## LaPaO4 (I41/amd, no. 141)
r2SCAN meta-GGA results
net magnetization: 0.0 μB per atom

## Nb6InSb (Pm-3)
GGA-PBEsol results
net magnetization: 0.0 μB per atom

## Mo2FeAl4B2 (Pmmn, no. 59)
r2SCAN meta-GGA results
net magnetization: 0.0 μB per atom

## rubidium peroxide (Immm, no. 71)
r2SCAN meta-GGA results
net magnetization: 0.0 μB per atom

## CuTe2 (Imm2)
GGA-PBEsol results
net magnetization: 0.0 μB per atom

## Li3MgV4Co5Ge5 (Imm2, no. 44)
r2SCAN+rVV10 results
net magnetization: 0.0 μB per atom

## Pt6Si5 (P21/m, no. 11)
r2SCAN meta-GGA results
net magnetization: 0.0 μB per atom

## beta-platinum dioxide (Pnnm, no. 58)
r2SCAN+U results
net magnetization: 0.0 μB per atom

## majindeite (Mg2Mo3O8)
PBE0 results
net magnetization: 0.0 μB per atom

## Al2HfO5 (Cmcm, no. 63)
r2SCAN meta-GGA results
net magnetization: 0.0 μB per atom

## hexagonal Mn5Si3 (P63/mcm)
r2SCAN meta-GGA results
net magnetization: 1.8 μB per atom

## La4Ir6O19 (I23, no. 197)
r2SCAN meta-GGA results
remark: the magnetic order is undecided
net magnetization: 0.0 μB per atom

## AgZn3 (Pm-3m, no. 221)
r2SCAN meta-GGA results
net magnetization: 0.0 μB per atom

## LiIn3GaP3TeS (C2)
r2SCAN+rVV10 results
net magnetization: 0.0 μB per atom

## AgAl3Sb2Te2 (Pmc21, no. 26)
r2SCAN+rVV10 results
net magnetization: 0.0 μB per atom

## Pt3SnO8 (P2/m, no. 10)
HSE06 hybrid DFT results
net magnetization: 0.0 μB per atom

## YMgZn2 (Fm-3m)
r2SCAN meta-GGA results
net magnetization: 0.0 μB per atom

## SrSnV2MoO11 (Cc, no. 9)
r2SCAN meta-GGA results
net magnetization: 0.0 μB per atom

## germanium telluride (Pnma, no. 62)
r2SCAN meta-GGA results
net magnetization: 0.0 μB per atom

## Ta3Bi (P4/nmm)
r2SCAN+rVV10 results
net magnetization: 0.0 μB per atom

## aluminum perrhenate (R3, no. 146)
r2SCANh results
net magnetization: 0.0 μB per atom

## AgCd2AlSe4 (I-42m)
r2SCAN+rVV10 results
net magnetization: 0.0 μB per atom

## AlGeSe3 (R-3, no. 148)
rev-vdW-DF2 results
net magnetization: 0.0 μB per atom

## Mg2IrAg (P4/mmm, no. 123)
r2SCAN meta-GGA results
net magnetization: 0.0 μB per atom